First-principles data

crystal; space group; case; method; remark; result
VIrGe; F-43m; calculated at 600 K; r2SCAN; -; "lattice thermal conductivity 16 W/(m K); isotopically pure lattice thermal conductivity 16 W/(m K); lattice thermal conductivity in 100 nm grains 9.1 W/(m K); lattice thermal diffusivity 6.3 mm²/s; isochoric heat capacity 2.50 MJ/(m³ K); heat capacity weighted anharmonic linewidth percent of frequency 0.74"
CrTeS4; P2/m; at 600 K; r2SCAN+rVV10; -; "lattice thermal conductivity (a) 7.0 W/(m K); lattice thermal conductivity (b) 9.5 W/(m K); lattice thermal conductivity (c) 1.1 W/(m K)"
BiFeIn2O6; R3; at 600 K; r2SCAN+U; -; "lattice thermal conductivity (a) 2.4 W/(m K); lattice thermal conductivity (b) 2.4 W/(m K); lattice thermal conductivity (c) 2.2 W/(m K)"
BeIn2Se4; I-42m; at 600 K; r2SCAN+rVV10; -; "lattice thermal conductivity 3.2 W/(m K); isotopically pure lattice thermal conductivity 3.2 W/(m K); lattice thermal conductivity in 100 nm grains 2.0 W/(m K); lattice thermal diffusivity 2.0 mm²/s; isochoric heat capacity 1.58 MJ/(m³ K); heat capacity weighted anharmonic linewidth percent of frequency 2.9"
CaMn8S16; P-3m1; calculated at 300 K; r2SCAN+rVV10; "metallic, and in good metals electrons carry most of the heat; the lattice part leaves out scattering by electrons, so may be too high"; "lattice thermal conductivity 6.8 W/(m K); isotopically pure lattice thermal conductivity 7.0 W/(m K); lattice thermal conductivity in 100 nm grains 4.9 W/(m K); lattice thermal diffusivity 3.5 mm²/s; isochoric heat capacity 1.93 MJ/(m³ K); heat capacity weighted anharmonic linewidth percent of frequency 1.0"
PtSn4; Ccce; calculated at 300 K; r2SCAN; "metallic, and in good metals electrons carry most of the heat; the lattice part leaves out scattering by electrons, so may be too high"; "lattice thermal conductivity (a) 3.4 W/(m K); lattice thermal conductivity (b) 1.8 W/(m K); lattice thermal conductivity (c) 2.9 W/(m K)"
CaMgSn; P-62m; calculated at 300 K; r2SCAN; -; "lattice thermal conductivity 3.4 W/(m K); isotopically pure lattice thermal conductivity 3.5 W/(m K); lattice thermal conductivity in 100 nm grains 2.1 W/(m K); lattice thermal diffusivity 2.3 mm²/s; isochoric heat capacity 1.48 MJ/(m³ K); heat capacity weighted anharmonic linewidth percent of frequency 1.1"
ZnSnP2; P-4m2; at 600 K; r2SCAN; -; "lattice thermal conductivity 21 W/(m K); isotopically pure lattice thermal conductivity 22 W/(m K); lattice thermal conductivity in 100 nm grains 8.8 W/(m K); lattice thermal diffusivity 12 mm²/s; isochoric heat capacity 1.78 MJ/(m³ K); heat capacity weighted anharmonic linewidth percent of frequency 1.0"
Rb2MnF6; P63mc; at 300 K; r2SCAN+U; -; "lattice thermal conductivity 0.78 W/(m K); isotopically pure lattice thermal conductivity 0.78 W/(m K); lattice thermal conductivity in 100 nm grains 0.73 W/(m K); lattice thermal diffusivity 0.36 mm²/s; isochoric heat capacity 2.17 MJ/(m³ K); heat capacity weighted anharmonic linewidth percent of frequency 6.0"
Zr3GeO8; I-42m; at 300 K; r2SCAN; -; "lattice thermal conductivity (a) 4.9 W/(m K); lattice thermal conductivity (b) 4.9 W/(m K); lattice thermal conductivity (c) 4.0 W/(m K)"
Na2SrMgBi2; Pmc21; calculated at 300 K; r2SCAN+rVV10; -; "lattice thermal conductivity (a) 1.0 W/(m K); lattice thermal conductivity (b) 0.61 W/(m K); lattice thermal conductivity (c) 0.93 W/(m K)"
Zr2FePtBi2; I-42d; calculated at 300 K; r2SCAN; -; "lattice thermal conductivity 6.8 W/(m K); isotopically pure lattice thermal conductivity 6.8 W/(m K); lattice thermal conductivity in 100 nm grains 4.0 W/(m K); lattice thermal diffusivity 3.7 mm²/s; isochoric heat capacity 1.85 MJ/(m³ K); heat capacity weighted anharmonic linewidth percent of frequency 0.67"